Simulation summary

Crystal & Space group & Theory & ε$_{∞}$ (isotropic average) & Directionally averaged long-wavelength refractive index & Extraordinary minus ordinary refractive index \\
\hline
SrAlGaB$_{2}$O$_{7}$ & R3 & r2SCAN meta-GGA & 2.447 & 1.564 & -0.059 \\